vdW-DF2 predicts that rhombohedral Hg₆MgS₂Se₅ (space group R3m, no. 160) has a volume of 32 Å³/atom. PET-OMAD-S (machine-learned potential) gives tetragonal B₃N₂As (space group I4̄m2, no. 119) (uniaxial [001] strain of -1.2%) an energy relative to the unstrained cell of 1.708 meV/atom and a uniaxial stress, positive in tension of -5.311 GPa.